## orthorhombic Sc3RhIn2GaGe2 in Amm2
r²SCAN results
n(Sc 3d) per atom summed over filled states: 1.8
Sc 3d-band center vs. EF (occupied states): -2.26 eV
n(Rh 4d) per atom summed over filled states: 8.4
Rh 4d-band center vs. EF (occupied states): -3.01 eV
n(In 5s) per atom summed over filled states: 1.0
In 5s-band center vs. EF (occupied states): -6.87 eV

## monoclinic Hg3TeSe2 in Cc
r2SCAN+rVV10 results
n(Se 4p) per atom summed over filled states: 4.9
Se 4p-band center vs. EF (occupied states): -2.74 eV

## hexagonal BaSnSb in P-6m2
r2SCAN+rVV10 results
n(Sb 5s) per atom summed over filled states: 1.7
Sb 5s-band center vs. EF (occupied states): -9.34 eV
n(Sb 5p) per atom summed over filled states: 3.8
Sb 5p-band center vs. EF (occupied states): -2.76 eV

## La2Co2SnGeC in Cm
r²SCAN results
n(La 5d) per atom summed over filled states: 2.1
n(La 4f) per atom summed over filled states: 0.2
La 4f-band center vs. EF (occupied states): -1.92 eV
n(Co 3d) per atom summed over filled states: 7.9
Co 3d-band center vs. EF (occupied states): -1.97 eV
n(Sn 5s) per atom summed over filled states: 1.4